crystal, symmetry, theory, result
TiNbCo5Pt, "Pmm2, orthorhombic", DFT (r2SCAN), density 10.85 g/cm3; nearest-neighbor distance averaged over all atoms 2.523 Å; lattice parameter a 3.607 Å; unit cell dimension b 3.660 Å; unit cell dimension c 7.312 Å; Pt-site bond length averaged over the 12 nearest neighbours 2.612 Å
MgZrAu, P-62m, DFT-PBEsol, density 8.882 g/cm3; nearest-neighbor distance averaged over all atoms 2.772 Å; lattice parameter a 7.337 Å; unit cell dimension c 3.759 Å; mean first-shell distance at the Au site 2.816 Å